Calculated properties

CoRuPt2Ni3 in Imm2 by HISS (remark: doubtful: it includes the strain energy of another functional's geometry) → ΔE_mix vs. Imm2 CoPt3Ni3 and Imm2 CoRu3Ni3 -18.53 meV/atom